formula; system; theory; remark; result
2H-WS2 (P63/mmc) with 12.5% of the W atoms replaced by Ta (2.3×10²¹ cm⁻³); bulk layered material, ordered neutral dopants, lattice constants fixed at pristine r2SCAN+rVV10 values, SOC neglected; LAK on r2SCAN+rVV10 geometries; the same calculation in HSE06 missed its lab check; "optical effective mass along c (undoped host with as many holes in rigid bands) 1.09 m_e; optical effective mass perpendicular to c (undoped host with as many holes in rigid bands) 0.764 m_e"
Nb-substituted R3m InGaZnO4 (Zn-site fraction 6.25%, dopant density 7.7×10²⁰ cm⁻³); ordered uncharged dopants in a crystal with separate gallium and zinc layers, r2SCAN-optimized lattice of the undoped material, spin-orbit effects ignored; TASK on r2SCAN geometries; "the same calculation in HSE06 missed its lab check; dopant states pin the Fermi level, so the carrier count is an estimate"; "optical effective mass along c (undoped host with as many electrons in rigid bands) 0.439 m_e; optical effective mass perpendicular to c (undoped host with as many electrons in rigid bands) 0.413 m_e"
P63mc 4H-SiC with 2.08% Ga occupancy of the Si sublattice (1.0×10²¹ cm⁻³); charge-neutral periodic doping, hexagonal site bonded to 4 carbon atoms, cell fixed to the undoped r2SCAN lattice, dopant site symmetry 3m, no spin-orbit interaction; HSE06 on r2SCAN geometries; "this method missed its lab check; another form is close in energy, and other methods may prefer it"; "optical effective mass along c (undoped host with as many holes in rigid bands) 0.959 m_e; optical effective mass perpendicular to c (undoped host with as many holes in rigid bands) 1.08 m_e"
P6_3mc GaN with a substitutional Sn_Ga concentration of 6.1×10²⁰ cm⁻³ (1.39% of Ga sites); neutral dopants in a periodic supercell, undoped r2SCAN lattice parameters, without SOC; TASK on r2SCAN geometries; the same calculation in HSE06 missed its lab check; "optical effective mass along c (undoped host with as many electrons in rigid bands) 0.333 m_e; optical effective mass perpendicular to c (undoped host with as many electrons in rigid bands) 0.379 m_e"
bulk ZnO (P63mc) in which iodine occupies 6.25% of the oxygen positions (impurity density 2.6×10²¹ cm⁻³); neutral dopants in a periodic supercell, undoped r2SCAN lattice parameters, without SOC; TASK on r2SCAN geometries; the same calculation in HSE06 missed its lab check; "optical effective mass along c (undoped host with as many electrons in rigid bands) 0.545 m_e; optical effective mass perpendicular to c (undoped host with as many electrons in rigid bands) 0.567 m_e"
SnO2 (P42/mnm) with Nb on 3.12% of the Sn sites (8.6×10²⁰ cm⁻³); periodic array of neutral dopants, at the undoped r2SCAN lattice, no spin-orbit coupling; LAK on r2SCAN geometries; "the same calculation in HSE06 missed its lab check; dopant states pin the Fermi level, so the carrier count is an estimate"; "optical effective mass along c (undoped host with as many electrons in rigid bands) 0.271 m_e; optical effective mass perpendicular to c (undoped host with as many electrons in rigid bands) 0.328 m_e"
2H-WS2 (P63/mmc) with P on 1% of the S sites (3.7×10²⁰ cm⁻³); bulk layered crystal, periodic array of neutral dopants, at the undoped r2SCAN+rVV10 lattice, no spin-orbit coupling; TASK on r2SCAN+rVV10 geometries; the same calculation in HSE06 missed its lab check; "optical effective mass along c (undoped host with as many holes in rigid bands) 0.768 m_e; optical effective mass perpendicular to c (undoped host with as many holes in rigid bands) 0.651 m_e"
Si3Ge (P-4m2) with In on 0.694% of the Si sites (2.5×10²⁰ cm⁻³); ordered alloy, periodic array of neutral dopants, site beside 2 Si and 2 Ge, at the undoped r2SCAN lattice, site symmetry mm2, no spin-orbit coupling; DFT-r2SCAN; "the same calculation in HSE06 missed its lab check; another form is close in energy, and other methods may prefer it"; "optical effective mass along c (undoped host with as many holes in rigid bands) 0.314 m_e; optical effective mass perpendicular to c (undoped host with as many holes in rigid bands) 0.319 m_e"
Si3Ge (P-4m2) with a substitutional As concentration of 1.9×10²⁰/cm³ (1.56% of Ge lattice sites); ordered alloy, neutral dopants in a periodic supercell, undoped r2SCAN lattice parameters, without SOC; TASK on r2SCAN geometries; the same calculation in HSE06 missed its lab check; "optical effective mass along c (undoped host with as many electrons in rigid bands) 0.290 m_e; optical effective mass perpendicular to c (undoped host with as many electrons in rigid bands) 0.611 m_e"
Si3Ge (P-4m2) with a substitutional Al concentration of 7.5×10²⁰/cm³ (2.08% of Si lattice sites); ordered alloy, periodic array of neutral dopants, site beside 2 Si and 2 Ge, at the undoped r2SCAN lattice, site symmetry mm2, no spin-orbit coupling; LAK on r2SCAN geometries; "the same calculation in HSE06 missed its lab check; another form is close in energy, and other methods may prefer it"; "optical effective mass along c (undoped host with as many holes in rigid bands) 0.359 m_e; optical effective mass perpendicular to c (undoped host with as many holes in rigid bands) 0.358 m_e"
Si3Ge (P-4m2) with Sb on 4.17% of the Si sites (1.5×10²¹ cm⁻³); ordered alloy, periodic array of neutral dopants, site beside 2 Si and 2 Ge, at the undoped r2SCAN lattice, site symmetry mm2, no spin-orbit coupling; LAK on r2SCAN geometries; "the same calculation in HSE06 missed its lab check; another form is close in energy, and other methods may prefer it"; "optical effective mass along c (undoped host with as many electrons in rigid bands) 0.508 m_e; optical effective mass perpendicular to c (undoped host with as many electrons in rigid bands) 0.457 m_e"
2H-WS2:As (P63/mmc, [As] = 5.7×10²⁰ cm⁻³, 1.56% of S sites); bulk layered material, ordered neutral dopants, lattice constants fixed at pristine r2SCAN+rVV10 values, SOC neglected; TASK on r2SCAN+rVV10 geometries; the same calculation in HSE06 missed its lab check; "optical effective mass along c (undoped host with as many holes in rigid bands) 0.914 m_e; optical effective mass perpendicular to c (undoped host with as many holes in rigid bands) 0.675 m_e"
H-substituted R3m InGaZnO4 (O-site fraction 1.56%, dopant density 7.7×10²⁰ cm⁻³); crystal with Ga and Zn in separate layers, periodic array of neutral dopants, site beside 1 Ga and 3 Zn, at the undoped r2SCAN lattice, no spin-orbit coupling; TASK on r2SCAN geometries; the same calculation in HSE06 missed its lab check; "optical effective mass along c (undoped host with as many electrons in rigid bands) 0.414 m_e; optical effective mass perpendicular to c (undoped host with as many electrons in rigid bands) 0.396 m_e"
2H-MoSe2 (P63/mmc) with 6.25% of the Se atoms replaced by Br (2.0×10²¹ cm⁻³); bulk layered material, ordered neutral dopants, lattice constants fixed at pristine r2SCAN+rVV10 values, SOC neglected; r2SCAN on r2SCAN+rVV10 geometries; the same calculation in HSE06 missed its lab check; "optical effective mass along c (undoped host with as many electrons in rigid bands) 0.777 m_e; optical effective mass perpendicular to c (undoped host with as many electrons in rigid bands) 0.782 m_e"
4H-SiC (P63mc) with Ga on 1.56% of the Si sites (7.6×10²⁰ cm⁻³); periodic array of neutral dopants, site beside 4 C (hexagonal), at the undoped r2SCAN lattice, site symmetry 3m, no spin-orbit coupling; HSE06 on r2SCAN geometries; "this method missed its lab check; another form is close in energy, and other methods may prefer it"; "optical effective mass along c (undoped host with as many holes in rigid bands) 1.01 m_e; optical effective mass perpendicular to c (undoped host with as many holes in rigid bands) 1.08 m_e"
2H-MoSe2 (P63/mmc) with Re on 12.5% of the Mo sites (2.0×10²¹ cm⁻³); bulk layered crystal, periodic array of neutral dopants, at the undoped r2SCAN+rVV10 lattice, no spin-orbit coupling; TASK on r2SCAN+rVV10 geometries; the same calculation in HSE06 missed its lab check; "optical effective mass along c (undoped host with as many electrons in rigid bands) 1.29 m_e; optical effective mass perpendicular to c (undoped host with as many electrons in rigid bands) 0.747 m_e"
Si3Ge (P-4m2) with a substitutional As concentration of 2.5×10²⁰/cm³ (2.08% of Ge lattice sites); ordered alloy, neutral dopants in a periodic supercell, undoped r2SCAN lattice parameters, without SOC; TASK on r2SCAN geometries; the same calculation in HSE06 missed its lab check; "optical effective mass along c (undoped host with as many electrons in rigid bands) 0.321 m_e; optical effective mass perpendicular to c (undoped host with as many electrons in rigid bands) 0.557 m_e"
P6_3mc ZnO with a substitutional Ga_Zn concentration of 8.8×10²⁰ cm⁻³ (2.08% of Zn sites); neutral dopants in a periodic supercell, undoped r2SCAN lattice parameters, without SOC; TASK on r2SCAN geometries; the same calculation in HSE06 missed its lab check; "optical effective mass along c (undoped host with as many electrons in rigid bands) 0.420 m_e; optical effective mass perpendicular to c (undoped host with as many electrons in rigid bands) 0.439 m_e"
Si3Ge (P-4m2) with Ga on 4.17% of the Si sites (1.5×10²¹ cm⁻³); ordered alloy, periodic array of neutral dopants, site beside 2 Si and 2 Ge, at the undoped r2SCAN lattice, site symmetry mm2, no spin-orbit coupling; HSE06 on r2SCAN geometries; "this method missed its lab check; another form is close in energy, and other methods may prefer it"; "optical effective mass along c (undoped host with as many holes in rigid bands) 0.374 m_e; optical effective mass perpendicular to c (undoped host with as many holes in rigid bands) 0.375 m_e"
4H-SiC (P63mc) at a substitutional B doping level of 3.8×10²⁰/cm³ (0.781% of Si lattice sites); charge-neutral periodic doping, hexagonal site bonded to 4 carbon atoms, cell fixed to the undoped r2SCAN lattice, dopant site symmetry 3m, no spin-orbit interaction; TASK on r2SCAN geometries; "the same calculation in HSE06 missed its lab check; another form is close in energy, and other methods may prefer it"; "optical effective mass along c (undoped host with as many holes in rigid bands) 1.13 m_e; optical effective mass perpendicular to c (undoped host with as many holes in rigid bands) 1.14 m_e"
P63mc 4H-SiC with 2.08% Sb occupancy of the Si sublattice (1.0×10²¹ cm⁻³); charge-neutral periodic doping, hexagonal site bonded to 4 carbon atoms, cell fixed to the undoped r2SCAN lattice, dopant site symmetry 3m, no spin-orbit interaction; LAK on r2SCAN geometries; "the same calculation in HSE06 missed its lab check; another form is close in energy, and other methods may prefer it"; "optical effective mass along c (undoped host with as many electrons in rigid bands) 0.625 m_e; optical effective mass perpendicular to c (undoped host with as many electrons in rigid bands) 0.387 m_e"
4H-SiC (P63mc) with N on 2.08% of the C sites (1.0×10²¹ cm⁻³); periodic array of neutral dopants, site beside 4 Si (quasi-cubic), at the undoped r2SCAN lattice, site symmetry 3m, no spin-orbit coupling; LAK on r2SCAN geometries; "the same calculation in HSE06 missed its lab check; another form is close in energy, and other methods may prefer it"; "optical effective mass along c (undoped host with as many electrons in rigid bands) 0.625 m_e; optical effective mass perpendicular to c (undoped host with as many electrons in rigid bands) 0.387 m_e"
ZnO (P63mc) with Mo on 6.25% of the Zn sites (2.6×10²¹ cm⁻³); periodic array of neutral dopants, at the undoped r2SCAN lattice, no spin-orbit coupling; TASK on r2SCAN geometries; "the same calculation in HSE06 missed its lab check; dopant states pin the Fermi level, so the carrier count is an estimate"; "optical effective mass along c (undoped host with as many electrons in rigid bands) 0.499 m_e; optical effective mass perpendicular to c (undoped host with as many electrons in rigid bands) 0.521 m_e"
Ga-doped Si3Ge (P-4m2, 1.5×10²¹ cm⁻³, 12.5% of Ge sites substituted); ordered alloy, neutral dopants in a periodic supercell, undoped r2SCAN lattice parameters, without SOC; DFT-r2SCAN; the same calculation in HSE06 missed its lab check; "optical effective mass along c (undoped host with as many holes in rigid bands) 0.374 m_e; optical effective mass perpendicular to c (undoped host with as many holes in rigid bands) 0.373 m_e"